Simulation summary

Compound  System  Functional  Remark  Result
clean Si(100)-p(2×2) with buckled dimers  Cl atom (bonded to Ta, and to Si of the surface; one of 2 alike) of intact adsorbed TaCl5, coverage = 0.85/nm2  r2SCAN ΔSCF on r2SCAN+rVV10 geometries  its lab check passed, but had no case like this; partly dissociated, with a bond stretched by over 18%; at best metastable, as a reacted form is lower  BE(Cl 2p3/2) relative to E_vac of the surface prior to adsorption (single-line experimental calibration) 204.46 eV
gas-phase reaction GaH2I → GaHI + H  -  a collision-limit estimate on ωB97M-V//PBE0-D3(BJ)  not checked against measurements  log10(k∞,max/s⁻¹) at 200 °C -18.5; log10(k∞,max/s⁻¹) at 300 °C -12.3; log10(k∞,max/s⁻¹) at 400 °C -7.9
Ru(chd) adsorbed on Ru(0001) precovered with 1.9 C6H6 per nm²  1.59 nm² cell, chd: 1,3-cyclohexadiene  RPBE//rev-vdW-DF2  the same calculation in rev-vdW-DF2 missed its lab check on clean surfaces; the clean surface's cell may differ in width  change in adsorbate binding energy from the clean surface (positive = weakened, negative = strengthened) 0.92 eV
H interstitial in amorphous In2O3  N = 180 atoms, sample 5  HISS  a learned potential made the glass; not checked against measurements  charge transition level ε(+1/-1) below the CBM using the lowest-energy site of each charge state (-1 state restricted to the hydride) -0.99 eV; depth of the thermodynamic transition level ε(+1/-1) below the CBM, using the most stable site for each charge -0.65 eV
gas-phase unimolecular decomposition of the ClF5 cation to ClF4 + F⁺  -  ωB97M-V//ωB97X-D3(BJ)  not checked against measurements  dissociation energy at 0 K 6.60 eV
amorphous InGaZnO4 quenched at 270 K/ps  Ga atom (bonded to 6 O; 3.51 Å from the defect) at an O vacancy holding one H (charge +1; as H on metal; the missing O was bonded to 2 In and 2 Zn; nearest metals Zn at 1.8 Å, Zn at 1.8 Å, In at 2.6 Å, In at 2.7 Å and Ga at 2.8 Å)  DFT-r2SCAN  such values missed their lab check; a learned potential made the glass; the sign means little, as η is near 1  ⁷¹Ga C_Q 8.7 MHz; ηQ 0.91
aqueous conversion of [NbOF3(OH)(H2O)]⁻ (distorted octahedral, singlet) to [NbOF3(OH)]⁻ (square pyramidal, singlet)  liquid water as the balancing species  LC-ωPBE-D3(BJ)/SMD//B3LYP-D4 with no outer waters  not checked against measurements  standard Gibbs energy difference (products − reactants) at 25 °C 2.4 kJ/mol
acac(ads) + N2H4(ads) → Hacac(ads) + NH2NH(ads) on Mo(111)  Hacac: acetylacetone (enol), acac: acetylacetonate  optB88-vdW//rev-vdW-DF2  the same calculation in rev-vdW-DF2 missed its lab check  E_act vs. separately adsorbed reactants 0.59 eV
hexafluoroacetylacetone (enol) adsorbed on hydroxylated monoclinic ZrO2(-111), with 4.5 bridging OH per nm²  coverage 0.75 per nm², intact  r2SCAN+rVV10  at best metastable, as a reacted form is lower in r2SCAN+rVV10; a bond of the surface opens  adsorbate net charge from Bader analysis -0.28 e; vacuum level shift upon adsorption 0.49 eV
2H-aluminum nitride  Al antisite on the N site, charge +2, atom: N with 5 Al at 1.92 to 2.08 Å, 2.1 Å from the defect  HSE06 ΔSCF on r2SCAN geometries  such values missed their lab check  binding-energy shift of the N 1s photoemission peak from its position in the defect-free material 1.90 eV
isolated neutral Ge–Mo atom pair  lowest state found, referenced to the free atoms  scalar-relativistic LDA  not checked against measurements  interatomic potential energy U(r) at r = 0.7 Å 615.0 eV; interatomic potential energy U(r) at r = 0.8 Å 368.6 eV; interatomic potential energy U(r) at r = 0.9 Å 230.6 eV; interatomic potential energy U(r) at r = 1 Å 146.9 eV; interatomic potential energy U(r) at r = 1.1 Å 93.95 eV; interatomic potential energy U(r) at r = 1.2 Å 60.26 eV
gaseous Zr(CH2Ph)Cl3  name: (benzyl)trichlorozirconium  ωB97M-V//ωB97X-D3(BJ)  -  C 2p character of the vertically ionized orbital 73 %; Zr 4d character of the vertically ionized orbital 15 %; Cl 3p character of the vertically ionized orbital 7 %; RMS radius of the vertically ionized orbital 2.2 Å
amorphous SiBCN network in which 8% of the atoms are hydrogen (simulation cell Si28B24N54C8H10)  reaction B-C + H2O → B-OH + H-C of one molecule with one B-C bond, attack at B with 2 N and 1 C nearest neighbors, breaking a typical 1.6 Å bond to C, which has 4 B neighbors and bond angles of 108°, 118° and 119° with that bond  r2SCAN+rVV10  the glass is a bond-switching model; this glass's gap and easiest reactions may be those of defects  zero-point energy correction to the pre-reaction complex energy (relative to the free gas and the empty glass) 0.10 eV; change in zero-point energy from the isolated gas molecule and empty glass to the transition state -0.03 eV; zero-point contribution to the energy of reaction (referenced to the isolated molecule and pristine glass) 0.14 eV
wurtzite Al0.75Sc0.25N co-doped with Be on 4.17% of cation sites and O on 4.17% of anion sites  stress-free, Al34Sc12Be2N46O2 SQS supercell, one configuration  DFT-HSE06  not checked against measurements  unit-cell parameter a 3.222 Å; lattice constant c 4.965 Å
clean TaC(100) slab  etch step Cl2(g) → 2 Cl (each on 1 Ta) (Cl2 breaking its Cl-Cl bond), in-plane supercell area: 1.29 nm2  RPBE//r2SCAN+rVV10  not checked against measurements  reaction energy ΔEr from the isolated reactants to the product -4.22 eV
gas-phase reaction SiH3(OSiH3) → SiH2 + SiH3(OH)  -  ωB97M-V//PBE0-D3(BJ)  not checked against measurements  one-step enthalpic barrier at 298 K 335.1 kJ/mol; ΔG^‡ for one step at 298 K, 1 bar 334 kJ/mol; ΔG^‡ for one step at 500 K, 1 bar 331 kJ/mol; ΔG^‡ for one step at 700 K, 1 bar 328 kJ/mol
dissociation of Al(acac)Cl2* into AlCl2* and acac* on Al/Ni-terminated NiAl(110)  acac: acetylacetonate  harmonic transition-state theory on RPBE//rev-vdW-DF2  the reactant is unbound in this method, so this means little  log10 of the forward rate coefficient in s⁻¹ at 200 °C 4.0; log10 of the forward rate coefficient in s⁻¹ at 300 °C 5.6; log10 of the forward rate coefficient in s⁻¹ at 400 °C 6.8
bare NiSi(010), in the setting Pnma, whose b is the shortest axis  S atom (bonded to O and 2 Cl, and to Si of the surface) of intact adsorbed SOCl2, coverage 0.89 per nm²  r2SCAN on r2SCAN+rVV10 geometries  the thin slab distorts; the surface is metastable, as it has a lower form; at best metastable, as a reacted form is lower  Bader atomic charge q(S) in the electronic ground state 0.86 e; QTAIM charge of S in the presence of the core hole, including the hole's charge 0.52 e; ΔN_Bader of the adsorbate (core-hole state minus ground state, overestimates charge transfer) 1.10
monoclinic HfO2(010) between TiN(001) electrodes with 3.7 more O per nm²  O atom (bonded to 3 Hf at 2.07 to 2.27 Å; 2.3 Å from the defect's centre; 4.7 Å into the monoclinic HfO2(010) from the electrode's outer plane) at an O vacancy (4.3 Å into the monoclinic HfO2(010) from the electrode's outer plane) in a stack  PBEsol ΔSCF on r2SCAN geometries  atoms' shifts narrowly missed their lab check; one small model of the interface; includes a wider rearrangement of the stack  XPS binding-energy shift of O 1s from the same atom's defect-free value -0.04 eV; initial-state contribution to the O 1s core-level shift relative to the same atom without the defect 0.11 eV; final-state (screening) contribution to the O 1s binding energy shift relative to the same atom in the defect-free structure -0.15 eV
the gas-phase dissociative ionization e⁻ + AlH(vinyl) → AlH⁺ + C2H3 + 2 e⁻  -  PBE0-D3(BJ)//ωB97X-D3(BJ)  not checked against measurements  thermochemical threshold at 0 K 10.54 eV
SiHI3 adsorbed on Si-terminated TaSi2(10-12)  -  detailed balance with unit sticking on r2SCAN+rVV10//rev-vdW-DF2  the same calculation in rev-vdW-DF2 missed its lab check on binding energies  common logarithm of the desorption rate coefficient k_des in s⁻¹ at 200 °C 10.8; common logarithm of the desorption rate coefficient k_des in s⁻¹ at 300 °C 11.9; common logarithm of the desorption rate coefficient k_des in s⁻¹ at 400 °C 12.6
one Cu atom on free-standing monolayer 1H-MoS2 with one Mo vacancy  where it lands, in a periodic sheet of 80 atoms  HSE06+rVV10 on r2SCAN+rVV10 geometries  -  energy of the highest occupied state referenced to the atom-side vacuum level -6.00 eV; ε_LUMO relative to E_vac on the atom's side -5.17 eV
bimolecular oxidative-addition reaction between Co(CO)3(g) and HI(g) producing CoHI(CO)3(g)  -  transition-state theory with Eckart tunneling on PBE0-D3(BJ)//ωB97X-D3(BJ)  the same calculation in ωB97M-V missed its lab check on rates; overstated, as the saddle lies below the reactants; may be far slower at low pressure  log10 of the high-pressure-limit rate constant (cm³ molecule⁻¹ s⁻¹) at 100 °C -9.8; log10 of the high-pressure-limit rate constant (cm³ molecule⁻¹ s⁻¹) at 200 °C -10.1; log10 of the high-pressure-limit rate constant (cm³ molecule⁻¹ s⁻¹) at 300 °C -10.5; log10 of the high-pressure-limit rate constant (cm³ molecule⁻¹ s⁻¹) at 400 °C -10.7
the gas-phase oxidative addition Ir(hfac)(CO)2 + H2 → IrH2(hfac)(CO)2  hfac: hexafluoroacetylacetonate  ωB97X-D3(BJ)  -  r(H···H) in the product, broken bond 2.14 Å; Mayer bond order between the formerly bonded H atoms in the product 0.03; Ir-H distance (shorter new bond in the product) 1.57 Å; Ir-H Mayer bond order (shorter new bond in the product) 0.89; Ir-H distance (longer new bond in the product) 1.60 Å; Ir-H Mayer bond order (longer new bond in the product) 0.85